{"formula": "bare θ-TaN(0001), ending in Ta", "case": "Hf atom (in Cl2Hf; bonded to 2 Cl, and to 3 Ta of the surface) of reacted HfCl4 (split into Cl2Hf (on Ta) and 2 × Cl (on Ta)), coverage 1.12 per nm²", "xc": "r2SCAN ΔSCF on r2SCAN+rVV10 geometries", "remark": "its lab check passed, but had no case like this; the surface is metastable, as it has a lower form; its calibration, in a metal, may not carry over; other products may be lower; less sure for a transition metal in a compound", "Hf 4f7/2 core-level binding energy relative to EF (calibrated against one experimental peak) [eV]": 14.75}